DFT results

Task: estimate the PBEsol result for BaCo2Ge2 (I4/mmm).
Answer: electronic density of states near the Fermi level (within about 0.2 eV) 0.394 states/eV per atom

Q: What does HISS give for Ru₂Al (P3̄m1) (remark: not the ground state)?
A: The electronic density of states near the Fermi level (within about 0.2 eV) is 0.107 states/eV per atom, the spin polarization around the Fermi energy is -16.53 % and the maximum local spin moment is 1.719 μB.

Q: What does LDA give for TaV₂S₆ (R3̄)?
A: The electronic density of states near the Fermi level (within about 0.2 eV) is 0.661 states/eV per atom, the spin polarization around the Fermi energy is 12.74 % and the maximum local spin moment is 0.649 μB.

Task: estimate the HSE06 result for V₆Ga₂C (Immm).
Answer: electronic density of states near the Fermi level (within about 0.2 eV) 0.300 states/eV per atom

Q: What does r²SCAN give for V2B3 (Cmcm)?
A: The electronic density of states near the Fermi level (within about 0.2 eV) is 0.378 states/eV per atom.

Task: estimate the r²SCAN result for Sn2InN (R-3m).
Answer: electronic density of states near the Fermi level (within about 0.2 eV) 0.300 states/eV per atom and Fermi velocity averaged over the Fermi surface 10.87 10⁵ m/s

Q: What does r²SCAN give for Y₃Si₂ (P4/mbm)?
A: The electronic density of states near the Fermi level (within about 0.2 eV) is 0.810 states/eV per atom.

Q: What does r²SCAN+SOC give for TiNbMoSi6 (P2)?
A: The electronic density of states near the Fermi level (within about 0.2 eV) is 0.308 states/eV per atom.

Q: What does LDA give for Ti₂N (P3̄m1) (+2.4% shear deformation between [112̄0] and [11̄00])?
A: The electronic density of states near the Fermi level (within about 0.2 eV) is 1.041 states/eV per atom, the Fermi velocity averaged over the Fermi surface is 2.192 10⁵ m/s, the ΔE vs. the undeformed cell is 3.267 meV/atom and the τ is 3.840 GPa.

Q: What does rev-vdW-DF2 give for 2Ha-TaSe₂ (+0.8% [11̄00] uniaxial strain)?
A: The electronic density of states near the Fermi level (within about 0.2 eV) is 0.837 states/eV per atom, the ΔE vs. the undeformed cell is 0.595 meV/atom and the applied uniaxial stress (σ > 0 for tension) is 1.074 GPa.

Q: What does HISS+SOC give for LaPtCu₄ (P6̄m2) (with the lattice vectors of SrPtCu₄)?
A: The electronic density of states near the Fermi level (within about 0.2 eV) is 0.388 states/eV per atom.

Q: What does r²SCAN give for Ti₆AlSi (P6̄m2)?
A: The electronic density of states near the Fermi level (within about 0.2 eV) is 0.661 states/eV per atom.

Task: estimate the HSE06 result for Cs₂Co₄Se₃S (Amm2).
Answer: electronic density of states near the Fermi level (within about 0.2 eV) 0.150 states/eV per atom, spin polarization around the Fermi energy -100 % and maximum local spin moment 2.361 μB

Q: What does WC give for Cu₂ZrP₂ (P3̄m1)?
A: The electronic density of states near the Fermi level (within about 0.2 eV) is 0.142 states/eV per atom.

Q: What does r²SCAN-L give for Cu2Ga3 (P-3m1) (on the lattice of Cu2Al3)?
A: The electronic density of states near the Fermi level (within about 0.2 eV) is 0.354 states/eV per atom.

Q: What does PBEsol give for CaAu₂AgZn₂ (P3̄m1) (biaxially strained by -3% in the (0001) plane)?
A: The electronic density of states near the Fermi level (within about 0.2 eV) is 0.372 states/eV per atom, the ΔE vs. the undeformed cell is 18.07 meV/atom and the average in-plane normal stress (+ tensile, − compressive) is -5.452 GPa.